DFT results

| Crystal | Symmetry | Case | Functional | Remark | Electron affinity (EA) [eV] |
|---|---|---|---|---|---|
| Si3N4 | - | (0001) film, about 7 Å thick, with Sb for the outermost N | r2SCAN | - | 3.67 |
| WSeTe | P-3m1, no. 164 | atomically thin sheet, 1 layer | LDA | doubtful | 4.02 |